Simulation summary

compound; case; theory; remark; s contribution to the local spin moment in the PAW sphere [electrons]; p-orbital spin population in the atom's PAW sphere [electrons]
InGaZnO4 in a low-density amorphous state at 5.24 g/cm³; "O atom (neighbours Ga at 1.83 Å (which has 3 O), Ga at 1.86 Å (5 O), Zn at 1.99 Å (5 O); 2.77 Å from the defect) at an O vacancy with one H 2.5 Å away (charge 0; as H on metal; the missing O was bonded to 1 Ga and 2 Zn; the metals nearest to the vacant site are Ga at 1.7 Å, Zn at 1.8 Å, Zn at 2.2 Å, Ga at 3.5 Å and Zn at 3.6 Å)"; r²SCAN; "a learned potential made the glass; this form is never the stable one in HSE06"; 0.005; 0.061